Computed values

Within r²SCAN+SOC, cubic PtBiS (001) (space group P2$_{1}$3) (6.3 Å thick layer) (remark: doubtful: it includes the strain energy of another functional's geometry) is found to have an E$_{surf}$ of 0.45 J/m².

Within BEEF-vdW, orthorhombic Ta$_{2}$WMn (001) (space group Pmma) (8.8 Å thick layer) is found to have an electronic DOS in a window of about ±0.2 eV centered on the Fermi energy of 0.815 states/eV per atom.